crystal	symmetry	system	method	remark	surface energy [J/m²]
NbRaO3	P63/mmc, no. 194	(11-24) surface plane	r2SCAN+rVV10	may be polar	1.39
AlNiLu2	Fm-3m, no. 225	(331) surface plane	r2SCAN	-	1.34
NaTi2Ta2N5	C2/m	(201) surface	PBEsol	-	1.36
Ga3Ta	I4/mmm, no. 139	(112) surface plane	r2SCAN	-	1.24
Zr5Sr2N8	Cm, no. 8	(20-1) surface plane	r2SCAN	may be polar	0.99
Os5Ti3Ge2	I4/m, no. 87	(100) surface plane	r2SCAN	may be polar	2.89
L21 AlVCo2	-	(110) surface plane	r2SCAN	-	2.68
Er2Pt9Ga3	Cmcm	(001) surface	r2SCAN	-	1.55
In3CdGeN5	C2221, no. 20	(501) surface plane	r2SCAN	-	1.59
Al7Y2NaC7	P-3m1, no. 164	(10-10) surface plane	r2SCAN	-	1.85
ScHf8TiN12	C2/m	(11-2) surface	LDA	-	2.09
Ag3Ge2Si3P6	I-43m, no. 217	(321) surface plane	r2SCAN	may be polar	1.07